First-principles data

r²SCAN gives Si at the Σ5 (210)[001] symmetric tilt grain boundary in fcc Ir (substituting for Ir, 3.03 solute atoms per nm²) a nearest-neighbor Si-Ir distance (shortest) of 2.33 Å, a net Bader charge of the Si solute atom of 1.40 e and an expansion normal to the boundary relative to the clean boundary of -0.13 Å.